| compound | symmetry | method | mean atomic volume [Å³/atom] |
|---|---|---|---|
| hexagonal CsK₂P (cesium potassium phosphide) | P6₃mc, No. 186 | r2SCAN+rVV10 | 37.6 |
| triclinic ZnMn₄Fe₂O₇ (zinc manganese iron oxide) | P-1, No. 2 | r2SCAN+U | 10.6 |